Simulation summary

| formula | system | theory | remark | ¹¹⁵In C_Q magnitude (mean of 7 In sites) [MHz] | ¹¹⁵In nuclear quadrupole coupling constant C_Q (absolute value, minimum over 7 indium sites) [MHz] | magnitude of the ¹¹⁵In NQCC C_Q, highest of 7 In-occupied sites [MHz] | standard deviation (1σ) of the magnitude of the ¹¹⁵In quadrupolar coupling constant C_Q over 7 In sites [MHz] |
|---|---|---|---|---|---|---|---|
| a-InGaZnO (In:Ga:Zn = 5:1:6) | nearest metal to an H on metal at an O vacancy holding one H (charge +1) | HSE06 on r²SCAN geometries | such values missed their lab check, which had only other elements; a learned potential made the glass; some sites include a lasting rearrangement of the glass | 293 | 144 | 454 | 108 |